DFT results

## interstitial O in loosely packed, low-density amorphous InGaZnO₄ (5.24 g/cm³), site of a peroxide dumbbell at defect charge 0, one O lying 1.89 Å from Ga and 2.11 Å from Zn, its partner 1.93 Å from Ga and 2.18 Å from Zn, Fermi level at EC, half of one O₂ molecule as reference
HSE06 (relaxed in HSE06) results
remark: a learned potential made the glass; not checked against measurements, and a related check on crystals missed; one site in one model
formation energy (charge 0): 0.73 eV
formation energy (charge -2): -1.53 eV

## the aqueous equilibrium [Zn(NH2OH)(H2O)5]²⁺ ⇌ [Zn(NH2OH)(OH)(H2O)4]⁺ + H⁺, ligand, in any protonation state: hydroxylamine
LC-ωPBE-D3(BJ)/SMD//B3LYP-D4 with no outer waters and a literature proton hydration energy results
remark: the same calculation in ωB97M-V/SMD missed its lab check; the method's mean absolute error on like measurements is 4.1 log units; a structure keeps a stray imaginary mode
pKa at 25 °C: 8.0

## the aqueous equilibrium [Ni(H2O)6]²⁺ + I⁻ ⇌ [NiI(H2O)5]⁺ + H2O
LC-ωPBE-D3(BJ)/SMD//B3LYP-D4 with no outer waters results
remark: the same calculation in ωB97M-V/SMD missed its lab check; the method's mean absolute error on like measurements is 8.8 log units
log10 of the binding constant at 25 °C: 4.9

## aqueous conversion of [Au(C2O4)(H2O)]⁻ (linear, singlet, ligand bound by 1 carboxyl O) to [Au(C2HO4)(OH)]⁻ (linear, singlet, ligand bound by 1 carboxyl O, protonated at carboxyl O), balanced by liquid water; ligand, in any protonation state: oxalate
r²SCAN-D4/SMD//B3LYP-D4 with no outer waters results
remark: not checked against measurements
standard Gibbs energy change at 25 °C: -3.0 kJ/mol

## O in place of one Co atom 0.1 Å below the Co/Si-terminated CoSi(100) surface, O relaxes off the site
r²SCAN+rVV10 on rescaled rev-vdW-DF2 geometries results
remark: the same calculation in rev-vdW-DF2 missed its lab check on pure metals; the slab may have a lower magnetic state; the clean slab may be magnetic
substitution energy (O taken from gaseous H2O minus H2, Co returned to ferromagnetic solid Co): -0.33 eV

## the gas-phase dissociative electron attachment e⁻ + P(iPr)Cl2 → PCl2⁻ + iPr
PBE0-D3(BJ)//ωB97X-D3(BJ) results
remark: not checked against measurements
thermochemical threshold energy at 0 K: 1.19 eV

## Y3InC [Pm-3m], r2SCAN structure
r²SCAN+SOC + Boltzmann transport with a constant mean free path results
remark: the same calculation in r2SCAN missed its lab check; its Fermi surface is small, so slight doping could change this greatly
ordinary weak-field Hall coefficient at 295 K (negative if electron-like): -214 ×10⁻¹⁰ m³/C

## aqueous cleavage of the Sb-O bond of Sb(OH)2-OSb(OH)2 (a cluster model of the native oxide of a III-V compound of Sb) by HCl, associative reaction path, 1 M etchant as a preformed complex, 3 added explicit waters
ωB97M-V/C-PCM//B3LYP-D4 results
remark: this method missed its lab check
Gibbs energy of the reactant complex relative to the separated reactants (25 °C): 23.4 kJ/mol
Gibbs energy of the first intermediate relative to the separated reactants (adduct, 25 °C): 1.2 kJ/mol
Gibbs energy of the second transition state relative to the separated reactants (H transfer, 25 °C): 9.1 kJ/mol
Gibbs energy of the second intermediate relative to the separated reactants (adduct, 25 °C): -12.7 kJ/mol
Gibbs energy of the product complex relative to the separated reactants (25 °C): -13.0 kJ/mol

## beta-Si3N4 [P63/m], interstitial N, net spin 1 μB at charge 0 and 0 μB at charge -1, in a metastable form at charge 0
DD-r²SCAN results
remark: such values missed their lab check
emission width at 0 K (electron capture at charge 0): 0.70 eV
emission width at 0 K (hole capture at charge -1): 0.65 eV

## surface dissociation step CH₃N(C)CH₂CH₂NCH₂* + * → CH₃N(C)CH₂CH₂NCH* + H* on Al/Ni-terminated NiAl(110)
harmonic transition-state theory on RPBE//rev-vdW-DF2 results
log10 of the forward rate constant in s⁻¹ (200 °C): 7.7
log10 of the forward rate constant in s⁻¹ (300 °C): 8.7
log10 of the forward rate constant in s⁻¹ (400 °C): 9.4
log10 of the backward rate constant in s⁻¹ (300 °C, per site at unit coverages): 7.5

## hydroxylated (1̄11) surface of monoclinic ZrO₂, with 4.5 bridging OH groups per nm², reaction Zr(NMe2)4 → Zr(NMe2)3* + NMe2* (with further changes of bonds; Zr(NMe2)4 = tetrakis(dimethylamido)zirconium), 1.33 nm² of surface per supercell
ωB97M-V//r²SCAN+rVV10 results
remark: r2SCAN+rVV10 missed its lab check on barriers; a lower path may exist
transition-state energy (relative to the separated reactants): -1.89 eV

## polar orthorhombic (Pca21) HfO2 with Nd on 6.25% of the cation sites and compensating vacancies on 1.56% of the O sites, (111) film at 0% biaxial strain, one quasi-random Hf30Nd2O63 cell, single domain, axis 1 the long one and 3 along the polarization as counted from fluorite
r²SCAN+rVV10 results
remark: not checked against measurements
elastic constant C44: 92 GPa
elastic constant C55: 85 GPa
elastic constant C66: 122 GPa

## m-hafnium(IV) oxide, Bi dopant on a Hf site, charge -1, atom: Bi with 7 O at 2.17 to 2.49 Å, part of the defect
r²SCAN ΔSCF results
remark: such values missed their lab check, which had only other elements; the frozen core may make Bi's shifts too large; less sure, as charge may have moved towards the hole
core-level Bi 4f binding-energy shift (relative to Bi on Hf's site at charge +1): -1.50 eV
final-state (screening) part of the Bi 4f shift (relative to Bi on Hf's site at charge +1): 0.30 eV

## gas-phase reaction GaEt3(OH2) → GaEt3 + H2O
ωB97M(2)//PBE0-D3(BJ) results
remark: this method missed its lab check
bond dissociation enthalpy at 298 K: 37.8 kJ/mol

## gas-phase ion-pair formation e⁻ + Mo(cod)(CO)3 → Mo(cod)(CO)2⁻ + CO⁺ + e⁻, cod: 1,5-cyclooctadiene
B2GP-PLYP-D3(BJ)//ωB97X-D3(BJ) results
remark: not checked against measurements
thermochemical threshold energy at 0 K: 14.98 eV

## Ru [P63/mmc], step along [0001] on the (10-10) surface, unreconstructed, one layer high
r²SCAN+rVV10 on rescaled PBEsol geometries results
remark: this method missed its lab check; run without spin, though a magnetic state lies lower
ratio of step energies (this one's per length to that of the step along [-12-10]): 2.45
step formation energy per length (extrapolated to an isolated step from terraces 4.0 to 14.8 Å wide): 258.7 meV/Å

## gas-phase dissociative electron attachment e⁻ + GeH3(iPr) → GeH3 + iPr⁻
B2GP-PLYP-D3(BJ)//ωB97X-D3(BJ) results
remark: not checked against measurements
thermochemical threshold energy at 0 K: 3.37 eV

## neutral Ge–Si bond hydrolysis in GeH₃–SiH₃ (SiGe cluster model) in water, 3 additional explicit water molecules, pure water, direct pathway without an adduct
PBE0-D3(BJ)/SMD//B3LYP-D4 results
remark: this method missed its lab check
Gibbs energy of the reactant complex relative to the separated reactants (25 °C): 20.5 kJ/mol
Gibbs energy of the first transition state relative to the separated reactants (Ge-O forms and Ge-Si breaks, 25 °C): 194.1 kJ/mol
Gibbs energy of the intermediate relative to the separated reactants (with the bond broken and a new group on the center, 25 °C): 173.2 kJ/mol
Gibbs energy of the product complex relative to the separated reactants (25 °C): 27.6 kJ/mol

## scandium trialuminide (Al₃Sc) [Pm3̄m], Co dopant on an Al site
RPBE on r²SCAN geometries results
magnetic moment of Co: 0.0 μB

## Ge(100)-(2×1), with one H on each dimer atom, reaction Ge-H* + BuSH → Ge-SBu* + H2 (BuSH = butanethiol), 1.28 nm² cell
r²SCAN+rVV10 results
H-H distance at the transition state (a bond that the reaction forms): 1.00 Å
S-Ge distance at the transition state (a bond that the reaction forms): 2.62 Å
Ge-H distance at the transition state (a bond that the reaction breaks): 1.87 Å
S-H distance at the transition state (a bond that the reaction breaks): 1.64 Å
lower bound on the transition state's imaginary frequency: 1258 cm-1

## 3C polytype of SiC (F-43m) with bismuth substituting for 6.25% of the silicon at a dopant density of 3.0×10²¹ cm⁻³, periodic dopants in the neutral charge state, lattice vectors of the r2SCAN-relaxed undoped host
r²SCAN results
remark: not checked against measurements
change from spin-orbit coupling in the Fermi level's depth in the band (undoped host with as many electrons in rigid bands): 0.000 eV

## an isolated pair of neutral Ba and Hg atoms, lowest electronic state found
scalar-relativistic r²SCAN results
highest occupied orbital energy (2.6 Å apart): -2.93 eV
highest occupied orbital energy (2.8 Å apart): -2.80 eV
highest occupied orbital energy (3 Å apart): -2.67 eV
highest occupied orbital energy (3.25 Å apart): -2.94 eV
highest occupied orbital energy (3.5 Å apart): -3.02 eV

## MgO [Fm-3m], interstitial Li, in the growth that favours it most, with chemical potentials relative to the elements of -0.04 eV for Li
r²SCAN with HSE06 band edges results
remark: a lower state may be missing; not checked against measurements
formation energy with Fermi level at valence band top (charge +1): -1.28 eV
formation energy with Fermi level in mid gap: 1.99 eV

## gas-phase reaction Ta(NEt)(OiPr)3 → Ta(NEt)H(OiPr)2 + Me2CO
PBE0-D3(BJ) results
magnitude of the transition state's imaginary frequency: 103 cm-1
C-H distance in the transition state (breaking bond): 2.152 Å
Ta-O distance in the transition state (breaking bond): 2.299 Å
Ta-H distance in the transition state (forming bond): 1.840 Å

## gas-phase dissociation SiF2(NEtMe)⁺ → SiF(NEtMe)⁺ + F
ωB97M-V//ωB97X-D3(BJ) results
remark: not checked against measurements
dissociation energy at 0 K: 6.01 eV

## non-polar orthorhombic (Pbcn) HfO2 with Y on 6.25% of the cation sites and compensating vacancies on 1.56% of the O sites, with the dopants filling adjacent cation planes in turn, normal to the polar phase's b axis, stress-free, Hf30Y2O63 cell
r²SCAN+rVV10 results
shortest edge of the pseudocubic cell: 4.944 Å
middle edge of the pseudocubic cell: 5.214 Å
longest edge of the pseudocubic cell: 5.700 Å

## bare, unpassivated (001) surface of the C54 polymorph of TiSi₂, Cl atom (bonded to 2 Ti of the surface) of adsorbed atomic Cl, at a coverage of 0.64/nm²
r²SCAN+rVV10 results
remark: the thin slab distorts; the surface is metastable, as it has a lower form; includes a rearrangement of the slab; a bond of the surface opens
shortest bond length Cl-Ti (to the surface): 2.47 Å
longest bond length Cl-Ti (to the surface): 2.54 Å
height above the adsorbate-free surface's top heavy atom: 1.9 Å

## InP (F-43m) with Be on 6.25% of the In sites (1.2×10²¹ cm⁻³), periodic array of neutral dopants, at the undoped r2SCAN+rVV10 lattice, no spin-orbit coupling
TASK on r²SCAN geometries results
remark: not checked against measurements
number of free holes per dopant: 1

## diamond cubic Si [Fd-3m], C on Si's site next to interstitial C, charge -1, spin 1/2, about C2v symmetry, nucleus: C with 1 C at 1.44 Å and 2 Si at 1.85 Å, part of the defect, 1.44 Å from the atom with the most spin
r²SCAN on HSE06 geometries results
net spin on the atom (in its Voronoi cell): 0.025 electrons

## α-quartz silicon(IV) oxide, defect pair of a Hf dopant on a Si site and a vacant O site, N↑ − N↓ equivalent to 0 μB at q = +2 and 1 μB at q = +1, higher-lying local minimum at q = +1
DD-r²SCAN results
remark: it has rearranged away from the named sites; one charge is never the lowest (negative U); an unsure charge correction
mass-weighted displacement ΔQ between the charge states (+2/+1): 24.18 amu^½ Å
largest displacement of an atom between the charge states (+2/+1): 1.72 Å

## single Al-for-Ti substitution 0.4 Å under the mixed Si–Ti termination of TiSi(210), axes b < c < a
r²SCAN+rVV10 on rescaled rev-vdW-DF2 geometries results
remark: the same calculation in rev-vdW-DF2 missed its lab check on pure metals
substitution energy (Al taken from solid Al, Ti returned to solid Ti): 1.24 eV
segregation energy (from the like site 5.1 Å deep, negative if this site is favored): -1.66 eV

## amorphous indium gallium zinc oxide with an atomic ratio of In:Ga:Zn = 4:1:1, O atom (neighbours Ga at 1.84 Å (which has 5 O), In at 2.06 Å (6 O), In at 2.17 Å (6 O)), no defects, quench #2, broadening = 1 eV, energy calibrated to expt. ZnO peak
r²SCAN with a full core hole results
remark: not checked against measurements; a learned potential made the glass
peak cross-section of the O K-edge absorption (1st of 3 peaks): 0.87 Mb
peak cross-section of the O K-edge absorption (2nd of 3 peaks): 0.85 Mb
peak cross-section of the O K-edge absorption (3rd of 3 peaks): 0.34 Mb